{"compound": "amorphous La2O3 with one added In atom", "system": "charge +3, Fermi level at mid-gap, mean over cells' lowest sites", "method": "r2SCAN+rVV10 on r2SCAN geometries", "remark": "not checked against measurements; a learned potential made the glass; the glass settled further in some cells", "solution energy (against bulk In) [eV]": -0.30, "solution energy (against a free In atom) [eV]": -2.94}
{"compound": "In dangling bond (backed by two P and one O) with Si in place of the In near the interface of Al2O3 on In-terminated InP(001)", "system": "0.4 Å into the InP from interface 1, the upper cation-terminated (001) face of InP against Al2O3", "method": "HSE", "remark": "one site in one model; shallow levels aren't counted; the defect moves or rebonds away from this site", "stable charge with the Fermi level at the VBM of InP [e]": 2, "stable charge with the Fermi level at the CBM of InP [e]": 0.00}
{"compound": "the reaction Mo(CH2CHCH2)4* → Mo(CH2CHCH2)3(CH2CHCH)* + H* on Mo(110) precovered with 11.4 H per nm²", "system": "1.75 nm² cell", "method": "rev-vdW-DF2", "remark": "this method missed its lab check on clean surfaces' barriers", "activation barrier from the adsorbed reactant [eV]": 0.34}
{"compound": "α-cristobalite SiO2(101) surface with 2.4 OSi(CH3)3 and 2.4 OH groups per nm²", "system": "Si atom (in a molecule with no bond to the surface; bonded to 3 O and C) of intact adsorbed (3-aminopropyl)triethoxysilane, coverage 0.61 per nm²", "method": "HSE06 ΔSCF on r2SCAN+rVV10 geometries", "remark": "its lab check passed, but had no case like this; one of several forms of this termination", "core-level Si 2p3/2 binding energy (from the vacuum level of the adsorbate-free surface, calibrated to one measured line) [eV]": 106.54, "core-level Si 2p3/2 binding-energy shift (relative to the substrate's own line) [eV]": -1.33}